single layer of SnS-type SnSiSSe with Si and Se in the upper sublayer and Sn and S in the lower sublayer, relaxed from a polar start by GGA-PBEsol (remark: not checked against measurements; another form is lower than the polar one) → mean effective charge of a metal cation over its polar off-centre shift 5.3 e